Simulation summary

SiO$_{2}$(101) (α-cristobalite, 4.9 single silanols/nm²), band of the Si-O stretch of OH bonded to Hf and Si (one mode per cell) at the reacting site after the step O-HfCl3* + MeOH → O-HfCl2(OMe)* + HCl (earlier: HfCl4 binds at O-H and loses Cl as HCl), cell area 1.6 nm²
functional: GGA-PBEsol
remark: not checked against measurements; the product may have lower forms; rough, from few k-points
infrared intensity (per cell, summed over both in-plane directions): 200 km/mol

pristine Cu(100), band of the antisymmetric C-H stretch of CH3 bonded to N (2 modes per cell) at the reacting site after the step SiMe3(NMe2) → SiMe3* + NMe2*, cell area 1.0 nm²
functional: r2SCAN+rVV10
remark: not checked against measurements; the product may have lower forms
infrared intensity (per cell, field normal to the surface): 1.2 km/mol

hydroxylated α-Al$_{2}$O$_{3}$(0001) (15.3 bridging OH/nm²), band of the bend of OH bonded to two Al (mixed with the rock of CH3 bonded to Al; the 2nd highest in wavenumber of 3 such; 2 modes per cell) at the reacting site after the step O-SiMe3* + Al2Me6 → O-Al2Me5* + SiMe4 (earlier: SiMe3(NMe2) binds at O-H and loses NMe2 as HNMe2), cell area 1.4 nm²
functional: GGA-PBEsol
remark: not checked against measurements; the product may have lower forms; less sure, as it couples to atoms that were held; rough, from few k-points
infrared intensity (per cell, summed over both in-plane directions): 130 km/mol

AlN(10$\bar{1}$0) passivated with one NH$_{2}$ group on every outermost Al and one H atom on every outermost N, band of the twist of NH2 bonded to Al and Hf (mixed with the bend of NH bonded to three Al; one mode per cell) at the reacting site after the step N-H* + N-Hf(NH2)3* → (N)2Hf(NH2)2* + NH3 (earlier: HfCl4 binds at N-H and loses Cl as HCl, then NH3 replaces the grafted group's Cl with NH2, releasing HCl (three times)), cell area 0.9 nm²
functional: r2SCAN+rVV10
remark: not checked against measurements; the product may have lower forms
infrared intensity (per cell, field normal to the surface): 0.1 km/mol

β-Si3N4(0001) with 6.0 NH2 and 6.0 NH per nm², band of the umbrella of CH3 bonded to N (one mode per cell) at the reacting site after the step N-Hf(NH2)(NEtMe)2* + NH3 → N-Hf(NH2)2(NEtMe)* + HNEtMe (earlier: Hf(NEtMe)4 binds at N-H and loses NEtMe as HNEtMe, then NH3 replaces the grafted group's NEtMe with NH2, releasing HNEtMe), 1.5 nm² cell
functional: GGA-PBEsol
remark: not checked against measurements; the product may have lower forms; rough, from few k-points
infrared intensity (per cell, summed over both in-plane directions): 5.3 km/mol

bare monoclinic HfO2(-111), band of the skeletal bend at N bonded to two C and Hf (mixed with the skeletal bend at Hf bonded to N and six O; the lower in wavenumber of 2 such; one mode per cell) at the reacting site after the step SiMe2(NMe2)2 → SiMe2(NMe2)* + NMe2*, 1.3 nm² cell
functional: r2SCAN+rVV10
remark: not checked against measurements; the product may have lower forms; less sure, as it couples to atoms that were held
infrared intensity (per cell, field normal to the surface): 6.7 km/mol

bare Ru(0001), band of the rock of CH3 bonded to N (mixed with the Hf-N stretch of N bonded to two C and Hf; skeletal bend at N bonded to two C and two Ru; the 4th highest in wavenumber of 4 such; 2 modes per cell) at the reacting site after the step Hf(NMe2)4 → Hf(NMe2)3* + NMe2*, 1.0 nm² cell
functional: r2SCAN+rVV10
remark: not checked against measurements; the product may have lower forms
infrared intensity (per cell, field normal to the surface): 6.4 km/mol

a-InGaZnO$_{4}$ surface at a coverage of 6.9 OH/nm², band of the Ga-O stretch of O bonded to Ga and Si (mixed with the Si-O stretch of O bonded to Ga and Si; 2 modes per cell) at the reacting site after the step O-H* + O-SiH2(NEt2)* → (O)2SiH2* + HNEt2 (earlier: SiH2(NEt2)2 binds at O-H and loses NEt2 as HNEt2), cell area 1.2 nm²
functional: r2SCAN+rVV10
remark: not checked against measurements; one small patch, and a learned potential made the glass; the product may have lower forms
infrared intensity (per cell, field normal to the surface): 12 km/mol

pristine Ir(111), band of the C-H stretch of CH3 bonded to N (the lower in wavenumber of 2 such; 2 modes per cell) at the reacting site before the step SiMe3* → SiMe2* + Me* (earlier: SiMe3(NMe2) dissociates at its bond to NMe2), cell area 1.0 nm²
functional: r2SCAN+rVV10
remark: not checked against measurements
infrared intensity (per cell, field normal to the surface): 2.9 km/mol

Si(111) covered with hydrogen except at the reacting site, band of the Si-H stretch of SiH3 bonded to Si (one mode per cell) at the reacting site after the step Si2H6(g) → Si2H5* + H* (at two neighbouring top atoms (bare Si and bare Si)), cell area 1.2 nm²
functional: r2SCAN+rVV10
remark: not checked against measurements; the product may have lower forms
infrared intensity (per cell, field normal to the surface): 13 km/mol

Ge(100)-(2×1) with 0.5 ML OH and 0.5 ML H (one of each on every dimer, OH all on one side of the row), band of the Hf-N stretch of N bonded to two C and Hf (mixed with the rock of CH3 bonded to C; the highest in wavenumber of 3 such; one mode per cell) at the reacting site after the step O-H* + Hf(NEtMe)4 → O-Hf(NEtMe)3* + HNEtMe, cell area 1.3 nm²
functional: GGA-PBEsol
remark: not checked against measurements; the product may have lower forms
infrared intensity (per cell, field normal to the surface): 2.8 km/mol

pristine Mo(110), band of the antisymmetric Mo-O stretch of O bonded to C and three Mo (one mode per cell) at the reacting site before the step OMe* → H2C=O* + H* (earlier: OMe is adsorbed alone), cell area 1.1 nm²
functional: GGA-PBEsol
remark: not checked against measurements
infrared intensity (per cell, field normal to the surface): 0.0 km/mol

clean GaN(10$\bar{1}$0) slab, band of the umbrella of CH3 bonded to N (mixed with the antisymmetric deformation of CH3 bonded to N; 7 modes per cell) at the reacting site after the step Hf(NMe2)4 → Hf(NMe2)3* + NMe2*, cell area 1.0 nm²
functional: r2SCAN+rVV10
remark: not checked against measurements; the product may have lower forms
infrared intensity (per cell, field normal to the surface): 0.9 km/mol